Computed values

Within r²SCAN, S replacing Ni at the Σ5 (210) symmetric tilt boundary about [001] in fluorite-structured NiSi2 (one solute per 1.30 nm² of GB, occupying the Ni site that is most compressed) (remark: not checked against measurements; the solute relaxes over 1 Å off that site) is found to have an E_seg vs. substitutional solute in bulk NiSi2 (E_seg < 0: segregation favored) of -0.64 eV.